Simulation summary

At the BEEF-vdW level, monoclinic SrCu₃Ge₂(100) surface in C2/m (d_slab = 21.3 Å) shows a WF of 3.98 eV.
At the HSE06 level, a (11-20) film of CoPt2Ni2Si4 (about 8 Å thick, with Ru for the outermost Co) shows a WF of 4.92 eV.
According to r2SCAN, a chlorine atom occupying a selenium lattice site (next to 2 Mo and 1 Sn) in a sheet of SnMoSe₄ (on 1 of 24 sublattice sites) (remark: doubtful) has a WF of 5.57 eV.
At the PBEsol level, tetragonal SrScP(100) surface in P4/nmm (d_slab = 10.4 Å) shows a WF of 3.16 eV.
According to r2SCAN, rhombohedral Ca₄PdAu₂Ag(112̄0) surface in R3̄m (d_slab = 5.0 Å) has a WF of 2.53 eV.
According to LDA, the (010) surface of Zr2Ti3Ge4 in P21/c (6.9 Å film) has a WF of 3.49 eV.
According to BEEF-vdW, hexagonal Mg₆PtGa₂(101̄0) surface in P6̄2m (d_slab = 6.7 Å) has a WF of 4.19 eV.
According to LDA, the (0001) surface of CrAl3 in P63/mmc (4.5 Å film) (remark: doubtful) has a WF of 4.82 eV.
At the r2SCAN level, tetragonal BaScAu(100) surface in P4/nmm (d_slab = 12.0 Å) shows a WF of 2.52 eV.
According to PBEsol, orthorhombic Cs₂TlSb(100) surface in Imm2 (d_slab = 6.9 Å) has a WF of 2.38 eV.
At the TASK level, tetragonal NdRu₂Ge₂(100) surface in I4/mmm (d_slab = 4.2 Å) shows a WF of 3.92 eV.
At the PBEsol level, orthorhombic MoPt₆Ni₅(001) surface in Immm (d_slab = 5.7 Å) shows a WF of 5.32 eV.